## am-InGaZnO4, O atom (bonded to 2 In, 1 Ga and 1 Zn; 3.11 Å from the defect) at an O vacancy holding two H (charge 0; as two H on metals; the missing O was bonded to 2 In, 1 Ga and 1 Zn; nearest metals Ga at 2.1 Å, In at 2.2 Å, Zn at 2.3 Å, In at 2.5 Å and Zn at 3.2 Å)
HSE06 on r2SCAN geometries results
remark: such values missed their lab check; a learned potential made the glass; the sign means little, as η is near 1
¹⁷O C_Q: 2.25 MHz